Simulation summary

[HSE] an O vacancy with added H near the interface of amorphous Al2O3 on amorphous InGaZnO4, 0.2 Å into the amorphous InGaZnO4 from interface 1 (remark: one site in one model; not checked against measurements): binding energy E_b referenced to an isolated H atom, positive for a bound state, with the defect charge unchanged at +1 = 3.47 eV